Compound & Symmetry & Case & Functional & Result \\
\hline
Nb4PdPt5 & P4/mmm & - & PBEsol & second-order elastic constant C33 407.9 GPa; second-order elastic constant C44 142.1 GPa; ν_VRH 0.307; speed of sound (longitudinal, polycrystalline) 5.080 km/s; transverse wave speed cT in a polycrystalline solid 2.682 km/s; Debye temperature from elastic wave velocities 356.9 K \\
Ti5SSe9 & P3m1 & - & rVV10 & second-order elastic constant C33 43.84 GPa; second-order elastic constant C44 13.36 GPa; ν_VRH 0.251 \\
AgNi3Ti8 & P4/mmm & - & PBEsol & second-order elastic constant C33 176.3 GPa; second-order elastic constant C44 84.24 GPa; ν_VRH 0.315; speed of sound (longitudinal, polycrystalline) 6.038 km/s; transverse wave speed cT in a polycrystalline solid 3.140 km/s; Debye temperature from elastic wave velocities 426.5 K \\
Nb2TaAu2 & I4/mmm & on the lattice of Nb2VAu2 & r2SCAN & second-order elastic constant C33 320.4 GPa; second-order elastic constant C44 90.00 GPa; ν_VRH 0.353; speed of sound (longitudinal, polycrystalline) 4.790 km/s; transverse wave speed cT in a polycrystalline solid 2.281 km/s; Debye temperature from elastic wave velocities 298.3 K \\
Cu6Pt & R-3 & at the lattice parameters of NiCu6 & PBEsol & second-order elastic constant C33 418.6 GPa; second-order elastic constant C44 60.87 GPa; ν_VRH 0.373; speed of sound (longitudinal, polycrystalline) 5.357 km/s; transverse wave speed cT in a polycrystalline solid 2.410 km/s; Debye temperature from elastic wave velocities 362.3 K \\
F3Lu & P6_3/m & - & PBEsol & second-order elastic constant C33 186.4 GPa; second-order elastic constant C44 56.55 GPa; ν_VRH 0.283; speed of sound (longitudinal, polycrystalline) 4.228 km/s; transverse wave speed cT in a polycrystalline solid 2.328 km/s; Debye temperature from elastic wave velocities 332.4 K \\
RuSn4 & P3_121 & - & r2SCAN & second-order elastic constant C33 162.8 GPa; second-order elastic constant C44 45.88 GPa; ν_VRH 0.295; speed of sound (longitudinal, polycrystalline) 4.053 km/s; transverse wave speed cT in a polycrystalline solid 2.184 km/s; Debye temperature from elastic wave velocities 254.7 K \\
BeZn3Se4 & I-42m & - & r2SCAN & second-order elastic constant C33 99.90 GPa; second-order elastic constant C44 47.75 GPa; ν_VRH 0.281; speed of sound (longitudinal, polycrystalline) 4.786 km/s; transverse wave speed cT in a polycrystalline solid 2.641 km/s; Debye temperature from elastic wave velocities 317.1 K \\